First-principles data

[r2SCAN meta-GGA] PbGe2Cl6 (space group C2/m), -2% uniaxial strain along [100]: electron effective mass m* = 0.54 m_e
[DFT (PBEsol)] B-Ta2O5 (space group C2/c), -2% biaxial strain in the (100) plane: electron effective mass m* = 1.97 m_e
[HSE06 hybrid DFT] tetragonal Sr2HFBr2 (space group P-4m2): electron effective mass m* = 0.46 m_e
[r2SCAN meta-GGA] tetragonal HfSnO4 (space group P-4m2), under 3 GPa pressure: electron effective mass m* = 0.32 m_e
[r2SCAN+D3(BJ)] orthorhombic GeH3Cl (space group Cmc21): electron effective mass m* = 0.56 m_e
[DFT (PBEsol)] BiNbO4 (space group Cmc21), -1% uniaxial strain along [010] (remark: doubtful): electron effective mass m* = 0.75 m_e
[r2SCAN meta-GGA] In2Al4As5Sb (space group P3m1): electron effective mass m* = 0.08 m_e
[MS1] rhombohedral NaLi2CrF6 (space group R-3) (remark: doubtful): electron effective mass m* = 7.76 m_e
[TASK] hexagonal BaPb3O4 (space group P-62c): electron effective mass m* = 0.38 m_e
[r2SCAN meta-GGA] rhombohedral LaAlP2O6 (space group R-3m) (remark: doubtful): electron effective mass m* = 8.74 m_e
[vdW-DF-cx] tetragonal Hf3ZrO8 (space group I-42m): electron effective mass m* = 0.86 m_e
[HSE06 hybrid DFT] trigonal InBN2 (space group P3m1): electron effective mass m* = 0.24 m_e